DFT results

With r2SCAN, we obtain for ScFe2 on a germanium(100) substrate a specific interfacial energy of 0.10 J/m^2.
With r2SCAN, we obtain for TiSi2 on AlGaN2(000-1) a specific interfacial energy of 0.82 J/m^2.
With r2SCAN, we obtain for tungsten disilicide on an InGaAs2(001) substrate a specific interfacial energy of 1.88 J/m^2.
Calculations on terbium on an aluminum nitride (0001) substrate with r2SCAN yield a specific interfacial energy of 0.08 J/m^2.
Calculations on Er5Ga3 on AlGaN2(0001) with r2SCAN yield a specific interfacial energy of -0.46 J/m^2.
With r2SCAN, we obtain for Ca2In on an InAlAs2(001) substrate a specific interfacial energy of -1.24 J/m^2.
Calculations on ytterbium on an AlGaAs2(001) substrate with r2SCAN yield a specific interfacial energy of -2.50 J/m^2.
With r2SCAN, we obtain for HfSn on an AlGaSb2(110) substrate a specific interfacial energy of 0.66 J/m^2.
Calculations on Co2Si on β-Ga2O3(-201) with r2SCAN yield a specific interfacial energy of 1.46 J/m^2.
Calculations on vanadium digermanide on a H-terminated diamond(100) substrate with r2SCAN yield a specific interfacial energy of 1.51 J/m^2.
With r2SCAN, we obtain for Ni2In on CdSe(10-10) a specific interfacial energy of 0.50 J/m^2.
Calculations on VRh on an α-Ga2O3(11-20) substrate with r2SCAN yield a specific interfacial energy of -1.05 J/m^2.
With r2SCAN, we obtain for rhodium silicide on an AlGaN2(0001) substrate a specific interfacial energy of 1.27 J/m^2.
Calculations on tantalum disulfide on an AlGaN2(0001) substrate with r2SCAN yield a specific interfacial energy of 0.77 J/m^2.
Calculations on niobium nitride on a c-BN(001) substrate with r2SCAN yield a specific interfacial energy of 2.35 J/m^2.